Calculations on a single gas-phase pair of neutral B and Cd atoms (lowest electronic state found) with scalar-relativistic r²SCAN yield an energy of the highest occupied orbital at an internuclear distance of 0.9 Å of -5.19 eV, an energy of the highest occupied orbital at an internuclear distance of 1 Å of -5.24 eV, an energy of the highest occupied orbital at an internuclear distance of 1.1 Å of -5.26 eV, an energy of the highest occupied orbital at an internuclear distance of 1.2 Å of -5.24 eV, an energy of the highest occupied orbital at an internuclear distance of 1.3 Å of -5.19 eV and an energy of the highest occupied orbital at an internuclear distance of 1.4 Å of -5.10 eV.